{"compound": "aqueous-phase complex formation equilibrium [Ce(H₃SiO₄)(H₂O)₇]³⁺ + H₃SiO₄⁻ ⇄ [Ce(H₃SiO₄)₂(H₂O)₆]²⁺ + H₂O", "system": "ligand, in any protonation state: silicate", "method": "ωB97M-V/SMD//B3LYP-D4 with 12 explicit outer waters", "remark": "this method missed its lab check; the method's mean absolute error on like measurements is 2.5 log units", "log K for binding at 25 °C": 9.2, "ΔG° of reaction at 25 °C [kJ/mol]": -52.7}
{"compound": "reaction [Cd(C₂H₃N₃)(H₂O)₅]²⁺ + C₂H₃N₃ ⇌ [Cd(C₂H₃N₃)₂(H₂O)₄]²⁺ + H₂O in aqueous solution", "system": "ligand, in any protonation state: 1,2,4-triazole", "method": "LC-ωPBE-D3(BJ)/SMD//B3LYP-D4 with no outer waters", "remark": "the same calculation in ωB97M-V/SMD missed its lab check; the method's mean absolute error on like measurements is 10.4 log units", "log K for binding at 25 °C": 0.9}
{"compound": "aqueous-phase ligand exchange [Pd(C₂H₄NO₂)(H₂O)₂]⁺ + C₂H₄NO₂⁻ → [Pd(C₂H₄NO₂)₂] + 2 H₂O", "system": "ligand, in any protonation state: glycinate", "method": "ωB97M-V/SMD//B3LYP-D4 with 12 explicit outer waters plus a DLPNO-CCSD(T) correction found without them", "remark": "the same calculation in ωB97M-V/SMD missed its lab check; the method's mean absolute error on like measurements is 2.3 log units", "log K for binding at 25 °C": 13.5}
{"compound": "reaction [Cd(C₃H₄N₂)(H₂O)₅]²⁺ + C₃H₄N₂ ⇌ [Cd(C₃H₄N₂)₂(H₂O)₄]²⁺ + H₂O in aqueous solution", "system": "ligand, in any protonation state: pyrazole", "method": "LC-ωPBE-D3(BJ)/SMD//B3LYP-D4 with no outer waters", "remark": "the same calculation in ωB97M-V/SMD missed its lab check; the method's mean absolute error on like measurements is 10.4 log units", "log K for binding at 25 °C": 2.5}
{"compound": "the aqueous equilibrium [Mn(H2O)6]³⁺ + C2O4²⁻ ⇌ [Mn(C2O4)(H2O)4]⁺ + 2 H2O", "system": "ligand, in any protonation state: oxalate", "method": "PBE0-D3(BJ)/SMD//B3LYP-D4 with 12 explicit outer waters", "remark": "the same calculation in ωB97M-V/SMD missed its lab check; the method's mean absolute error on like measurements is 3.3 log units", "log K for binding at 25 °C": 14.7}
{"compound": "aqueous-phase complex formation equilibrium [Ce(H₂O)₈]³⁺ + C₅H₈NO₂⁻ ⇄ [Ce(C₅H₈NO₂)(H₂O)₇]²⁺ + H₂O", "system": "ligand, in any protonation state: L-prolinate", "method": "ωB97M-V/C-PCM//B3LYP-D4 with no outer waters", "remark": "the same calculation in ωB97M-V/SMD missed its lab check", "log K for binding at 25 °C": 16.5}
{"compound": "aqueous binding of C₃H₂O₄²⁻ to [VO(H₂O)₅]²⁺ yielding [VO(C₃H₂O₄)(H₂O)₃] + 2 H₂O", "system": "ligand, in any protonation state: malonate", "method": "PBE0-D3(BJ)/SMD//B3LYP-D4 with no outer waters", "remark": "the same calculation in ωB97M-V/SMD missed its lab check; the method's mean absolute error on like measurements is 10.0 log units", "log K for binding at 25 °C": 23.6}
{"compound": "aqueous complexation reaction Ga(NO₃)₂(H₂O)₄⁺ + NO₃⁻ = Ga(NO₃)₃(H₂O)₃⁰ + H₂O", "system": "ligand, in any protonation state: nitrate", "method": "PBE0-D3(BJ)/SMD//B3LYP-D4 with no outer waters", "remark": "the same calculation in ωB97M-V/SMD missed its lab check; the method's mean absolute error on like measurements is 10.0 log units", "log K for binding at 25 °C": 1.2}
{"compound": "the aqueous equilibrium [In(H3SiO4)(H2O)5]²⁺ + H3SiO4⁻ ⇌ [In(H3SiO4)2(H2O)5]⁺", "system": "ligand, in any protonation state: silicate", "method": "PBE0-D3(BJ)/SMD//B3LYP-D4 with no outer waters", "remark": "the same calculation in ωB97M-V/SMD missed its lab check; the method's mean absolute error on like measurements is 10.0 log units", "log K for binding at 25 °C": 10.2}
{"compound": "aqueous binding of C₃H₂O₄²⁻ to [Ce(C₃H₃O₄)(OH)(H₂O)₆]²⁺ yielding [Ce(C₃H₂O₄)₂(H₂O)₄] + 3 H₂O", "system": "ligand, in any protonation state: malonate", "method": "ωB97M-V/SMD//B3LYP-D4 with no outer waters", "remark": "this method missed its lab check; the method's mean absolute error on like measurements is 9.3 log units", "log K for binding at 25 °C": 20.5, "ΔG° of reaction at 25 °C [kJ/mol]": -116.9}
{"compound": "displacement of 2 H₂O from aqueous [Pt(C₃H₂O₄)(H₂O)₂] by C₃H₂O₄²⁻ to form [Pt(C₃H₂O₄)₂]²⁻", "system": "ligand, in any protonation state: malonate", "method": "LC-ωPBE-D3(BJ)/SMD//B3LYP-D4 with no outer waters", "remark": "the same calculation in ωB97M-V/SMD missed its lab check; the method's mean absolute error on like measurements is 10.4 log units; a structure keeps a stray imaginary mode", "log K for binding at 25 °C": 18.2}
{"compound": "the aqueous equilibrium [Co(C3H4N2)(H2O)5]³⁺ + C3H4N2 ⇌ [Co(C3H4N2)2(H2O)4]³⁺ + H2O", "system": "ligand, in any protonation state: imidazole", "method": "r²SCAN-D4/SMD//B3LYP-D4 with 12 explicit outer waters", "remark": "the same calculation in ωB97M-V/SMD missed its lab check; the method's mean absolute error on like measurements is 2.9 log units; a species may have a lower form", "log K for binding at 25 °C": 2.2}
{"compound": "[Co(CH₂N₅)(H₂O)₅]²⁺ + CH₂N₅⁻ = [Co(CH₂N₅)(CH₃N₅)(OH)(H₂O)₃]⁺ + H₂O (aqueous)", "system": "ligand, in any protonation state: 5-aminotetrazolate", "method": "PBE0-D3(BJ)/SMD//B3LYP-D4 with 12 explicit outer waters", "remark": "the same calculation in ωB97M-V/SMD missed its lab check; the method's mean absolute error on like measurements is 3.3 log units; a ligand is largely a radical, so the oxidation state is only formal", "log K for binding at 25 °C": 1.0}
{"compound": "Ag(C₂H₃N₃)(H₂O)₂+ + C₂H₃N₃ = Ag(C₂H₃N₃)₂+ + 2 H₂O (in water)", "system": "ligand, in any protonation state: 1,2,4-triazole", "method": "ωB97M-V/C-PCM//B3LYP-D4 with no outer waters", "remark": "the same calculation in ωB97M-V/SMD missed its lab check", "log K for binding at 25 °C": 4.0}
{"compound": "aqueous binding of C₅H₇NO₄²⁻ to [Zn(H₂O)₆]²⁺ yielding [Zn(C₅H₇NO₄)(H₂O)₄] + 2 H₂O", "system": "ligand, in any protonation state: L-glutamate", "method": "ωB97M-V/SMD//B3LYP-D4 with 12 explicit outer waters", "remark": "this method missed its lab check; the method's mean absolute error on like measurements is 2.5 log units", "log K for binding at 25 °C": 8.5, "ΔG° of reaction at 25 °C [kJ/mol]": -48.4}
{"compound": "aqueous complexation reaction [Al(H₂O)₆]³⁺ + C₉H₆NO⁻ = [Al(C₉H₆NO)(H₂O)₄]²⁺ + 2 H₂O", "system": "ligand, in any protonation state: 8-hydroxyquinolinate", "method": "ωB97M-V/SMD//B3LYP-D4 with 12 explicit outer waters plus a DLPNO-CCSD(T) correction found without them", "remark": "the same calculation in ωB97M-V/SMD missed its lab check; the method's mean absolute error on like measurements is 2.3 log units", "log K for binding at 25 °C": 11.5}